First-principles data

When chlorine substituting for oxygen in amorphous InGaZnO4 with a low density of 5.53 g/cm³ (site-averaged) is calculated with r²SCAN (remark: a learned potential made the glass; not checked against measurements; the sites that gave a value needn't be typical), the reaction energy of filling the O vacancy (negative if favourable) (from ½Cl2, charge 0 when empty and +1 when filled, Fermi level at the conduction band minimum) is -2.15 eV and the reaction energy of filling the O vacancy (negative if favourable) (from ½Cl2, charge +2 when empty and +1 when filled, Fermi level at the conduction band minimum) is -1.90 eV.